DFT results

Q: What does Meep, on r²SCAN give for V₁₂Ge₃Sb (space group Pmmm)?
A: The contrast of the mask's dense lines is 95.2 % and the mask's difference in best focus between two pitches is 5.8 nm.

Q: What does HSE06 give for SnAg₂SeS₂ (space group Cmc2₁)?
A: The computed band gap is 1.14 eV.

Task: estimate the r²SCAN result for the (010) surface of ScAl3N4 (space group Amm2).
Answer: surface energy 2.15 J/m²

Task: estimate the r²SCAN result for Zn₃Mg₂Te₅ (space group C2).
Answer: net magnetic moment 0.00 μB per atom